Simulation summary

We ran HSE06 on monoclinic Bi3SnAsS7 (Cm) (remark: doubtful: it includes the strain energy of another functional's geometry) and found that its mixing energy relative to SnBi4S7 and SnAs4S7 in the Cm structure is 18.42 meV per atom.
We ran r²SCAN+D3(BJ)-ATM+SOC on a (010)-oriented monoclinic Sc6Ge2PTe3 surface (C2/m) (17.7 Å thick film) and found that its work function φ is 3.99 eV.
When a (001) film of GaInZn (≈12-Å-thick layer with the outermost Ga substituted by Cd, indices in the ordered crystal's lattice basis) is calculated with HSE06 (remark: doubtful), the density of states N(E) averaged over approximately E_F ± 0.2 eV is 0.373 states/eV per atom.
We ran GW (G0W0 from r²SCAN) on a sheet of trigonal Ge2Bi2Se5 (P-3m1) (1L nanosheet) and found that its calculated bandgap is 0.99 eV.